Computed values

* alpha-Al2O3 [R-3c], N on O's site next to N on O's site, charge -1, spin 1/2, about C1 symmetry, nucleus: Al with 5 O at 1.87 to 1.98 Å and 1 N at 1.88 Å, 1.88 Å from the atom with the most spin: r2SCAN on HSE06 geometries ²⁷Al CQ -6.46 MHz, Voronoi spin population of the atom 0.003 electrons